## In₄B₃P₇ [Imm2]
PET-MAD-S 1.6 (machine-learned potential) results
volume: 18.7 Å³ per atom

## BaPbHgO2I2 [Cm]
vdW-DF-C09 results
hole mass (harmonic mean over directions): 1.000 m_e

## TaNbI₆Br₂ [C2], uniaxial [010] strain of +1.5%
DFT (LDA) results
mean electron mass: 1.64 electron masses

## Zr₃Rh₂Pt [P4/mmm]
DFT (PBEsol) results
remark: without LO-TO splitting
top optical phonon: 192 cm⁻¹

## Hf₃NbN [Pm3̄m]
PBEsol+DMFT results
largest lasting moment of a d shell in the paramagnet: 0.135 μB
largest instantaneous moment of a d shell: 1.760 μB
mass enhancement of the quasiparticles: 1.052

## ZrO2 [P42/nmc]
HSE06@PBE results
calculated smallest direct gap: 6.191 eV
measured: ZrO2 (tetragonal, P42/nmc): smallest direct gap = 5.87 eV (film, nanostructure, 5 nm layers in Al2O3 nanolaminate, Al2O3 absorption subtracted, optical transmission and reflection)

## Cs2Rb2TeSe [Aem2]
MACE-MPA-0+D3(BJ) (machine-learned potential) results
bulk modulus: 16 GPa

## HfPdNiAl [P3̄m1]
SevenNet-0 (machine-learned potential) results
bulk modulus: 157 GPa

## Co₃Si [Cmcm]
DFT (PBEsol) results
energy of formation: -0.39 eV per atom

## Cd₂Ge₃O₈ [C2/m]
RS-DDH results
calculated smallest direct gap: 4.220 eV

## WMo3N4 [C2/m]
r2SCAN+rVV10 results
density of states within about 0.2 eV of the Fermi level: 0.412 states/eV per atom

## MgCoGe [P4/nmm]
vdW-DF2 results
calculated band gap: 0.00 eV

## FeCoNi₆B₄ [Amm2]
PET-OMat-S (machine-learned potential) results
volume: 8.7 Å³ per atom

## Li3AsSSe3 [Cm]
mBEEF results
remark: doubtful: it includes the strain energy of another functional's geometry
energy relative to the Cm order with 50% unlike pairs: 0.354 meV/atom

## NiPtAl₂ [P4/mmm], +4.5% shear deformation between [100] and [001]
LDA (VWN) results
calculated band gap: 0.00 eV

## AgSb₂Cl₁₂ [P1̄]
HSE06+D3(BJ) results
density of states within about 0.4 eV of the Fermi level: 0.178 states/eV per atom